DFT results

DFT (PBEsol) run on palladium cluster (n = 2) on a bare TaN(100) substrate in the distorted cubic phase, lowest flat-lying form (remark: a soft, vacancy-free slab, unlike the real crystal) finished: shortest Pd-Pd distance in the cluster = 2.71 angstrom, shortest distance to a surface N atom = 2.03 angstrom, Bader net charge on the supported cluster (positive = electron-deficient) = -0.65 e, Σm_Hirshfeld over the cluster atoms (spin only) = 0.0 μB, energy to detach the cluster from the support with its shape held frozen (positive if bound) = 5.91 eV